Calculated properties

pristine Rh(111) slab, band of the skeletal bend at Mo bonded to five F and three Rh (mixed with the skeletal bend at Rh bonded to F and 9 Rh; skeletal bend at Rh bonded to F, Mo and 9 Rh; the lower in wavenumber of 2 such; one mode per cell) at the reacting site after the step MoF6 → MoF5* + F*, 1.0 nm² supercell | GGA-PBEsol (remark: such values missed their lab check in r2SCAN+rVV10; the product may have lower forms) | harmonic frequency ω 274 1/cm
ZnF2(110) with one added ZnF2 unit, ligand transfer F* + SiCl4 → Cl* + SiFCl3, which hands Cl to the added Zn atom (originally bonded to 5 F), 1.65 nm² cell | r²SCAN+rVV10 | ZPE correction to E_a (from the adsorbed state) 0.00 eV | ΔZPE of the transition state relative to the separated reactants 0.01 eV | ΔZPE_ads (before reaction) 0.02 eV
cubic gallium arsenide, substitutional O on the As site complexed with substitutional Sn on the Ga site (OAs–SnGa), charge 0, C3v symmetry, atom: the defect's O, with 3 Ga as neighbours | r²SCAN | largest eigenvalue of the on-site force-constant matrix (all other atoms held fixed) 8.99 eV/Å² | middle eigenvalue of the on-site force-constant matrix with all other atoms held fixed 8.96 eV/Å² | self-force constant along the softest principal axis with the rest of the lattice frozen 3.31 eV/Å²
palladium monosilicide (Pnma), freestanding 1.21-nm-thick (010)-oriented thin film, 7-layer slab | PBEsol on rescaled r²SCAN geometries | DOS at E_F 0.356 states/(eV atom)
hydroxylated monoclinic ZrO2(-111), with 4.5 bridging OH per nm², surface Zr atom (bonded to 6 O, and to Cl of the adsorbate; 1.5 Å below the adsorbate-free surface's top heavy atom; one of 2 alike) beside intact adsorbed MoOCl4, coverage 0.75 per nm² | HSE06 ΔSCF on r²SCAN+rVV10 geometries (remark: its lab check passed, but had no case like this; its calibration, in a metal, may not carry over; a bond of the surface opens; less sure for a transition metal in a compound) | Zr 3d5/2 core ionization energy (relative to the vacuum level of the surface with no adsorbate, calibrated using one experimental peak) 186.22 eV
arsenic vacancy (V_As) in the vicinity of the HfO2/GaAs(110) interface, 0.9 Å deep in GaAs, measured from interface 1 (upper (110) face of GaAs against HfO2), 3 Ga + 1 Hf neighbours | HSE (remark: one site in one model; one charge is only metastable; includes a wider rearrangement of the stack; not converged with the cell's size; this method missed its lab check) | (+2/+1) charge transition level above the a-HfO2 VBM 2.54 eV | thermodynamic transition level (+2/+1), energy below the conduction band minimum of amorphous HfO2 3.01 eV
baddeleyite-type hafnium oxide, substitutional Sn on the Hf site complexed with the Cu interstitial (Sn_Hf–Cu_i), charge 0, spin 1/2, about C1 symmetry, nucleus: O with 2 Hf at 2.02 to 2.12 Å and 1 Sn at 2.17 Å, 2.17 Å from the atom with the most spin | HSE (remark: this charge is never the stable one) | ¹⁷O A-tensor eigenvalue of smallest magnitude -79.7 MHz | principal component of A(¹⁷O) with the second-largest magnitude -80.2 MHz | ¹⁷O principal hyperfine coupling constant (largest in magnitude) -119 MHz | core correction A_1c to the ¹⁷O Fermi-contact hyperfine coupling 9.69 MHz
NiCl2(10-14) with one added NiCl2 unit, reaction NiI* + Cl* → NiClI(g) at the added Ni atom (originally bonded to 4 Cl), 1.44 nm² cell | rev-vdW-DF2//r²SCAN+rVV10 (remark: not checked against measurements; its electronic state is in doubt) | energy to desorb the etch product 1.17 eV
a 4-atom W cluster on bare NiAl(110), lowest form found, unreacted with the surface | RPBE (remark: the same calculation in r2SCAN+rVV10 missed its lab check) | energy gain per atom on clustering of isolated adatoms (positive if clustering is favourable) 1.81 eV | binding energy of one atom to the rest of the adsorbed cluster, relative to an isolated adatom (positive if bound) 2.62 eV | E/atom above the bulk metal 2.12 eV | per-atom atomization energy of the supported cluster, to free atoms and the bare surface 5.54 eV | fragmentation energy into adsorbed clusters of 2 and 2 atoms 3.65 eV
interstitial chlorine in amorphous indium gallium zinc oxide (In:Ga:Zn = 2:1:2), at a site where it rests at charge -1 as a chloride ion, with Cl bonded to Zn at 2.57 Å, Ga at 2.60 Å, Zn at 2.63 Å, In at 2.66 Å, In at 2.98 Å, Fermi level at the conduction band minimum, against ½Cl2 | DD-PBE0 (remark: a learned potential made the glass; not checked against measurements; one site in one model) | formation energy at charge -1 -0.80 eV
amorphous In-Ga-Zn-O (In:Ga:Zn = 3:2:1), O atom (bonded to 3 In and 1 Ga; 3.86 Å from the defect) at interstitial H (charge +1; as a hydroxyl; nearest metals Ga at 2.5 Å, In at 2.7 Å, Zn at 2.8 Å, Ga at 3.1 Å and In at 3.1 Å) | r²SCAN (remark: not checked against measurements; a learned potential made the glass; includes a lasting rearrangement of the glass; without the cell's charged background, about 0.2 eV higher per unit of positive charge; with the core hole its sign may differ) | initial-state O 1s core-level binding energy shift relative to the O average in the defect-free film -0.09 eV | defect-induced initial-state shift in the O 1s binding energy of the same atom 0.03 eV
interstitially incorporated Sn in amorphous Ta4N, relaxation started from the biggest holes in the network, averaged over sites | PBEsol on r²SCAN geometries (remark: not checked against measurements; a learned potential made the glass) | solution energy referenced to bulk Sn 0.07 eV